Calculated properties

Within ωB97X-D3(BJ), gaseous SiH2=NH⁺ (doublet, cation of: silanimine) is found to have a zero point energy (ZPE) of 0.770 eV, a harmonic frequency of the softest vibrational mode of 341 1/cm and a highest harmonic vibrational frequency of 3640 1/cm.

gaseous NbS2⁻ (triplet, anion of: niobium disulfide) was studied in ωB97X-D3(BJ), where its zero point energy (ZPE) equals 0.072 eV.

Within ωB97X-D3(BJ), gaseous GaMe2(NHtBu)⁺ (doublet, cation of: (tert-butylamido)dimethylgallium) is found to have a zero point energy (ZPE) of 5.706 eV.

Within ωB97X-D3(BJ), gaseous Mg(NH2)(NEtMe)⁻ (doublet, anion of: amido(ethylmethylamido)magnesium) is found to have a zero point energy (ZPE) of 3.607 eV.